First-principles data

When CdK₄As₂ (space group R3̄m, rhombohedral) is calculated with r²SCAN, the net magnetization is 0.00 Bohr magnetons per atom.